PET-OMat-S (machine-learned potential) gives cubic SnBaO₃ [Pm3̄m] (uniaxial [110] strain of +0.75%) an energy relative to the unstrained cell of 0.538 meV/atom and a uniaxial stress, positive in tension of 1.577 GPa.
PET-OMAD-S (machine-learned potential) predicts that PbIn₂P₂ [Cmcm] has a lowest optical phonon at the zone centre (negative if imaginary) of 29.99 cm⁻¹.
LDA gives ordered Sn₀.₅Ge₀.₅ [P2/c] a density of states within about 0.2 eV of the Fermi level of 0.419 states/eV per atom and a mean Fermi velocity of 10.71 10⁵ m/s.
PBE gives antiperovskite GaFe₃C ((111)-layered antiferromagnetic order) a largest spin moment on one atom of 1.730 μB.
PBEsol predicts that ScBN₂ [R3m] (remark: doubtful: the cell is unstable against strain in DFT) has an elastic constant C11 of 124.2 GPa, an elastic constant C12 of 217.8 GPa, an elastic constant C13 of 125.0 GPa, an elastic constant C33 of 522.4 GPa and an elastic constant C44 of -193.7 GPa.
r2SCAN gives VHf2NbO8 [Cmm2] (remark: doubtful: it includes the strain energy of another functional's geometry) a formation energy of -3.27 eV per atom.
PBE predicts that CrVNd₂O₆ [P4/mmm] (pressure: 4 GPa) has a change in volume of -1.549 %.
PBEsol predicts that In₂CuLiSe₄ [I4̄] ((001)-plane biaxial strain: -1.5%, cell clamped out of plane) has a mean distance to the nearest neighbour of 2.444 Å, a shortest distance from In to its first shell of neighbours of 2.585 Å and a longest distance from In to its first shell of neighbours of 2.587 Å.
PBE gives FeReAs [P6̄2m] a formation energy of 0.15 eV per atom.
PET-MAD-S 1.6 (machine-learned potential) predicts that CuCdPF [P6̄m2] has an elastic constant C11 of 116.2 GPa, an elastic constant C12 of 120.7 GPa, an elastic constant C13 of 35.81 GPa, an elastic constant C33 of 144.6 GPa and an elastic constant C44 of 12.64 GPa.
PET-OMat-S (machine-learned potential) gives ordered TiGe₀.₂₅Si₀.₇₅ [R3] (remark: without LO-TO splitting) a highest zone-center phonon of 381 cm⁻¹.
MACE-MPA-0 (machine-learned potential) predicts that GaV₃O₆ [R3] (remark: doubtful) has an elastic constant C44 of 6.02 GPa, a Poisson's ratio (Hill average) of 0.347, a longitudinal speed of sound in a polycrystal of 4.971 km/s, a transverse speed of sound in a polycrystal of 2.408 km/s and an elastic Debye temperature of 282.0 K.
PBE predicts that RbLiAu2 [P4/mmm] has a density of states within about 0.2 eV of the Fermi level of 0.205 states/eV per atom.
HSEsol gives Ni₂PI [P6̄m2] a calculated band gap of 0.00 eV.
PET-OMAD-S (machine-learned potential) predicts that Co2CuPtAl4 [P1] (+1.6% uniaxial strain along [001]) has an energy relative to the unstrained cell of 1.970 meV/atom and a uniaxial stress, positive in tension of 3.083 GPa.
LDA predicts that MoWTa [Fmm2] (+1.6% (001) biaxial strain) has a longest distance from W to its first shell of neighbours of 2.798 Å and a strain normal to the (001) plane of -1.471 %.